Simulation summary

Q: What does r2SCAN give for a Ga atom (bonded to 4 O; 3.89 Å from the defect) at an O vacancy (charge 0; the missing O was bonded to 2 In and 1 Ga; nearest metals Ga at 1.6 Å, In at 1.7 Å, In at 2.5 Å, In at 3.5 Å and In at 3.5 Å) in amorphous InGaZnO4 (cooled at 270 K/ps) (remark: not checked against measurements; a learned potential made the glass; with the core hole its sign may differ)?
A: The initial-state Ga 1s binding-energy shift (relative to its element's mean in the defect-free film) is 0.22 eV and the initial-state Ga 1s binding-energy shift (relative to the same atom without the defect) is 0.02 eV.